Calculations on the first transition state in the aqueous cleavage of the B-O bond of B(OH)2-OSi(OH)3 (a cluster model of borosilicate glass) by H3PO4 (3 further explicit waters, etchant at 1 mol/L, associative path; at this point: B-O forms) with ωB97M-V/SMD//B3LYP-D4 yield a B-O Wiberg bond order (bond to the leaving group) of 0.89, an intrinsic atomic orbital charge on the central B of 0.91 e, an intrinsic atomic orbital charge on the leaving O of -0.87 e and a B-O Wiberg bond order (forming bond) of 0.30.